Calculated properties

monoclinic HfO2, Os dopant on a Hf site (Os_Hf), net magnetization 0 μB (q = -2), 1 μB (q = -3) by HISS (remark: a lower electronic state was found; one charge is never the lowest (negative U); one vibration describes it poorly; the carrier changes its orbital on the way; from an extrapolated curve; such barriers missed their lab check, and real ones can be far lower) -> activation barrier for capture of an electron at charge -2, Marcus model 0.44 eV